First-principles data

At the GFN1-xTB (tight binding) level, the tungsten molybdenum sulfide WMoS$_4$ in R3m, No. 160 (biaxially strained by -2.4% in the (0001) plane) (remark: doubtful: it relaxed to a cell whose proportions differ from the given one's by over 8%) shows a directional harmonic mean hole mass ⟨1/m$_h$*⟩⁻¹ of 0.807 m₀, a ΔE vs. the undeformed cell of 14.17 meV per atom and a mean biaxial stress (tension positive) of -5.717 GPa.

At the HSE06@PBE level, the gallium aluminum nitride GaAlN$_2$ in Pmn2$_1$, No. 31 (external pressure of 4 GPa) shows a calculated E$_g$^dir of 4.452 eV.

According to r²SCAN, B$_4$N$_3$P in P$\bar{4}$3m, No. 215 has a formation energy per atom of -0.59 eV/atom.

At the revPBE level, the mercury aluminum oxide HgAlO$_2$ in R$\bar{3}$m, No. 166 shows a D(E) averaged from about 0.2 eV below to about 0.2 eV above E$_F$ of 0.372 states/eV per atom and an average Fermi velocity of 3.614 10⁵ m/s.